Simulation summary

Compound & Symmetry & Functional & Electric field gradient (EFG) V_zz at chromium nuclei [×10²¹ V/m²] & EFG asymmetry parameter η at the Cr site & Cr quadrupolar coupling constant C_Q (absolute value) [MHz] & Highest NQR transition frequency for Cr [MHz] \\
\hline
CrIr & Cmmm & r²SCAN & 0.41 & 0.35 & 1.49 & 0.761 \\